{"compound": "InGa3N4", "space_group": "Pm, monoclinic", "system": "uniaxially strained by +2% along [010]", "method": "DFT-PBE", "average volume per atom [Å3/atom]": 13}
{"compound": "MgCdHf2O6", "space_group": "R3, rhombohedral", "method": "DFT-PBE", "average volume per atom [Å3/atom]": 13}
{"compound": "Pb4GeSn3", "space_group": "P2", "system": "+1% uniaxial strain along [001]", "method": "PBEsol+SOC", "density of states within about 0.2 eV of the Fermi energy [states/eV per atom]": 0.145}
{"compound": "TaNbC2", "space_group": "P-6m2, hexagonal", "method": "MACE-MPA-0 (machine-learned potential)", "single-crystal elastic constant C44 [GPa]": 108.4, "Poisson's ratio (Hill)": 0.375, "polycrystalline longitudinal elastic wave velocity vl [km s⁻¹]": 6.400, "speed of sound (shear waves, polycrystal) [km s⁻¹]": 2.859, "elastic Debye temperature θD [K]": 407.8}
{"compound": "Nb2PtNiSi2", "space_group": "P21/m", "method": "MACE-MPA-0 (machine-learned potential)", "frequency of the lowest Γ-point optical mode (negative values denote imaginary frequencies) [1/cm]": 95.39}
{"compound": "Sn3GeSi2N8", "space_group": "Pm, monoclinic", "method": "DFT-PBEsol", "average volume per atom [Å3/atom]": 14}
{"compound": "CdHg2Te3", "space_group": "C2, monoclinic", "system": "+3% axial strain along [100] at fixed cross-section", "method": "MACE-MPA-0 (machine-learned potential)", "energy relative to the unstrained structure [meV/atom]": 3.714, "uniaxial normal stress (compression negative) [GPa]": 1.147}
{"compound": "MoNbCN", "space_group": "R3m", "method": "MACE-MPA-0 (machine-learned potential)", "heat of formation [eV per atom]": -0.5}